DFT-LDA predicts that CaYCu2Ga4(110) in Amm2, No. 38 (film thickness 7.1 Å) (remark: doubtful) has a density of states N(E) averaged over approximately EF ± 0.2 eV of 0.378 states/eV per atom. HSE06 hybrid DFT gives CaIrNiP2(100) in I-4m2, No. 119 (film thickness 7.9 Å) a density of states N(E) averaged over approximately EF ± 0.2 eV of 0.315 states/eV per atom.